DFT results

When Ga2Al3BN6 (space group R3) is calculated with r2SCAN meta-GGA, the direction-averaged hole mass mh (harmonic mean) is 0.690 mₑ.

When trigonal BaSnV2O8 (space group P-3m1, trigonal) is calculated with DFT (PBEsol) (remark: doubtful), the direction-averaged hole mass mh (harmonic mean) is 2.031 mₑ.

When hexagonal uranium(VI) oxide (UO3) (space group P6/mmm, hexagonal) is calculated with r2SCAN+rVV10, the direction-averaged hole mass mh (harmonic mean) is 0.800 mₑ.

When rhombohedral Y3BiO6 (space group R-3, rhombohedral) is calculated with AM05 (remark: doubtful), the direction-averaged hole mass mh (harmonic mean) is 2.239 mₑ.

When trigonal ordered Ga0.625Al0.375Te0.375Se0.625 (space group P3m1, trigonal) (pressure: 1 GPa) is calculated with r2SCAN+D3(BJ), the direction-averaged hole mass mh (harmonic mean) is 0.314 mₑ.

We ran r2SCAN+D3(BJ) on ZrSn2S2Se4 (space group Cm) (remark: doubtful) and found that its direction-averaged hole mass mh (harmonic mean) is 0.413 mₑ.

We ran non-SCC DFTB+LJ (tight binding) on monoclinic C30H18 (space group C2/c, monoclinic) (pressure: 6 GPa) and found that its direction-averaged hole mass mh (harmonic mean) is 2.842 mₑ.

When monoclinic K4InBrCl4 (space group Cm, monoclinic) ((001)-plane biaxial strain: +2.4%) is calculated with SOGGA, the direction-averaged hole mass mh (harmonic mean) is 1.060 mₑ.

When Sr2BiSbO6 (space group R-3) is calculated with DFT (PBEsol), the direction-averaged hole mass mh (harmonic mean) is 1.167 mₑ and the median optical excitation energy is 6.555 eV.

We ran rev-vdW-DF2 on triclinic PN2Br5 (space group P1, triclinic) (remark: doubtful) and found that its direction-averaged hole mass mh (harmonic mean) is 3.913 mₑ.

As measured, unstrained ZnTe (F-43m) has a hole mass of 0.6 m_e (300 K). We ran TASK on hexagonal zinc telluride (space group P6_3mc, hexagonal) ((10-10)-plane biaxial strain: -1.6%) and found that its direction-averaged hole mass mh (harmonic mean) is 0.353 mₑ.

We ran r2SCAN meta-GGA on tetragonal Al4SnSb2Se (space group I-42m, tetragonal) and found that its direction-averaged hole mass mh (harmonic mean) is 0.286 mₑ, its shear modulus (VRH average) is 30.59 GPa, its modulus of elasticity (Hill average) is 77.14 GPa, its elastic tensor component C11 is 81.50 GPa and its elastic tensor component C12 is 41.19 GPa.